First-principles data

Within GGA-PBEsol, the point defect Ir_Ti in ramsdellite TiO2 (Pnma, orthorhombic) (1 in every 8 substituted) is found to have a net spin magnetization integrated over the cell of 1 Bohr magnetons and a largest local spin magnetic moment μ_spin of 0.474 Bohr magnetons.
Within r²SCAN+D3(BJ)-ATM, the point defect Cl_O (site 3 of 3) in monoclinic Lu2Ge2O7 (C2/m, monoclinic) (1 in every 21 substituted) is found to have a net spin magnetization integrated over the cell of 1 Bohr magnetons and a largest local spin magnetic moment μ_spin of 0.146 Bohr magnetons.
The point defect Zr_V in monoclinic TiVCl6 (C2/m, monoclinic) (1 in every 4 substituted) was studied in r²SCAN+D3(BJ), where its net spin magnetization integrated over the cell equals 1 Bohr magnetons and its largest local spin magnetic moment μ_spin equals 2.270 Bohr magnetons.
Within PBEsol+U, Na substituting for Mg in MgSc2MnO6 (R-3) (1 in 4) is found to have a net spin magnetization integrated over the cell of 11 Bohr magnetons and a largest local spin magnetic moment μ_spin of 3.077 Bohr magnetons.